First-principles data

| formula | symmetry | theory | result |
|---|---|---|---|
| Hg3 Y1 | P63/mmc, no. 194 | DFT (r2SCAN) | width of hyperbolic range 0.00 eV; mean interband ε2 from 800 to 2500 nm 49 |
| Ag3 S4 V1 | Pmn21, no. 31 | r2SCAN shifted to the HSE06 gap | calculated onset above band gap 0.37 eV; onset of direct absorption at 10 per μm 1.89 eV; direct absorption at 589 nm 29 per μm; efficiency of an ideal solar cell 0.5 μm thick by direct absorption 20.9 % |
| AgTi4(PO4)6 | P-1 | DFT (r2SCAN) | nearest neighbours (P–O) 1.51 Å; nearest neighbours (Ti–O) 1.86 Å; nearest neighbours (Ag–O) 2.26 Å |
| V5 W4 Zn1 | P4/mmm, no. 123 | DFT (r2SCAN) | unscreened plasma energy of free electrons 4.47 eV; least unscreened plasma energy over polarisations 2.37 eV; lowest plasmon 23.00 eV; plasmonic quality −ε1/ε2 at 633 nm 0.12; sunlight absorbed by an opaque piece 37 %; daylight through a 10 nm film 20 % |
| CuIn2SeS3 | P1 | DFT (r2SCAN) | elastic constant (C44) 18.9 GPa; elastic constant (C55) 20.2 GPa; elastic constant (C66) 21.6 GPa; elastic constant (C14) 0.3 GPa; elastic constant (C15) 0.6 GPa; elastic constant (C16) 2.7 GPa |
| Cu1 La2 Pd3 Si4 | P-4m2, no. 115 | DFT (r2SCAN) | interband ε2 (0.5 eV) 53; interband ε2 (0.75 eV) 38; interband ε2 (1 eV) 23; interband ε2 (1.25 eV) 20; interband ε2 (1.5 eV) 15; interband ε2 (2 eV) 14 |
| Pb1 Pd1 Sm1 | P-62m, no. 189 | DFT (r2SCAN) | formation energy -0.83 eV per atom |
| Mo3 Nb3 W2 | Immm, no. 71 | DFT (r2SCAN) | mean Bader charge (Nb) 0.52 e; mean Bader charge (W) -0.42 e; mean Bader charge (Mo) -0.24 e |
| Cd1 O6 Te1 Th1 | P-31c, no. 163 | DFT (r2SCAN) | electrons per atom (filled shells, Cd 4d) 9.9; band centre from the valence band top (filled shells, Cd 4d) -6.07 eV; electrons per atom (filled shells, Th 6d) 1.3; band centre from the valence band top (filled shells, Th 6d) -3.05 eV; electrons per atom (filled shells, Th 5f) 0.6; band centre from the valence band top (filled shells, Th 5f) -1.87 eV |
| Mg4Pt2In3 | C2/m | DFT (r2SCAN) | elastic constant (C11) 112 GPa; elastic constant (C12) 56.6 GPa; elastic constant (C13) 34.9 GPa; elastic constant (C22) 147 GPa; elastic constant (C23) 61.8 GPa; elastic constant (C33) 113 GPa |
| Cs2CrCl5·4H2O | C2/c, no. 15 | hybrid DFT (HSE06) | calculated band gap 4.67 eV |
| Ba2 O6 Rh1 Zr1 | Fm-3m, no. 225 | DFT (r2SCAN) | states at the Fermi level 0.40 per eV per atom |
| La1 N4 Nb2 | Cmcm, no. 63 | DFT (r2SCAN) | wavelength (dip in reflectance) 410 nm; reflectance (dip in reflectance) 34 % |
| La2NiIr | Amm2 | DFT (r2SCAN) | formation energy -0.55 eV per atom |
| Cd1 Cl1 K4 O15 V5 | P4, no. 75 | DFT (r2SCAN) | electrons per atom (filled shells, O 2p) 4.8; band centre from the valence band top (filled shells, O 2p) -2.03 eV; electrons per atom (filled shells, Cl 3p) 5.7; band centre from the valence band top (filled shells, Cl 3p) -0.82 eV |
| In1 Sr2 Zn2 | Cmmm, no. 65 | DFT (r2SCAN) | wavelength (dip in reflectance) 510 nm; reflectance (dip in reflectance) 45 % |
| Y6SnSb5 | C2/m | r2SCAN+rVV10 | mean Bader charge (Y) 1.71 e; mean Bader charge (Sn) -1.74 e; mean Bader charge (Sb) -1.70 e |
| BaAg2AsTe4 | I222 | r2SCAN+rVV10 | states at the Fermi level per eV per atom of its element (Ag 4d) 0.088; states at the Fermi level per eV per atom of its element (Ba 5d) 0.10; states at the Fermi level per eV per atom of its element (As 4s) 0.35; states at the Fermi level per eV per atom of its element (As 4p) 0.071; states at the Fermi level per eV per atom of its element (Te 5s) 0.010; states at the Fermi level per eV per atom of its element (Te 5p) 0.60 |
| Pt3 Sc5 | P63/mcm, no. 193 | DFT (r2SCAN) | absorption of a small sphere in water (400 to 700 nm) 20 μm²/μm³; absorption of a small sphere in water (700 to 1350 nm) 4.7 μm²/μm³ |
| Cr2 O6 Sn1 Zn1 | R3, no. 146 | r2SCAN+U | sizes of spin moments (with spin-orbit coupling, Cr) 2.46 μB; net spin moment (with spin-orbit coupling) 6.00 μB per formula unit |
| K1 Mn1 Se3 Y1 | Cmcm, no. 63 | r2SCAN+rVV10 | hole mass (along b) 1.1 m_e; hole mass (along c) 3.8 m_e; hole mass (along a) 6.6 m_e |
| Cl6 Cs1 K3 Rb2 | C2/m, no. 12 | r2SCAN+rVV10 | distance to the next valence band 0.00 eV |
| Ni1 Rh2 Sc4 | R-3m, no. 166 | DFT (r2SCAN) | shear modulus 42.3 GPa; Young's modulus 112 GPa; Poisson ratio 0.33; density 5.77 g/cm³; hydrostatic bulk modulus 110 GPa; universal anisotropy index 0.89 |
| Ba2 O6 Os1 Pu1 | Fm-3m, no. 225 | DFT (r2SCAN) | sizes of spin moments (with spin-orbit coupling, Pu) 3.72 μB; sizes of spin moments (with spin-orbit coupling, Os) 1.06 μB |